Simulation summary

At the r²SCAN+rVV10 level, a surface Ru atom (bonded to H and 9 Ru; level with the adsorbate-free surface's top heavy atom) beside the adsorbed product of the step SiMe3* → SiMe2* + Me* (earlier: SiMe3(NMe2) dissociates at its bond to NMe2) on bare Ru(0001) (coverage 0.99 per nm²) (remark: the product may have lower forms) shows a bonded Ru–H distance of 2.07 Å, a d_min(Ru–Ru) of 2.54 Å and a largest bonded Ru–Ru distance of 2.75 Å.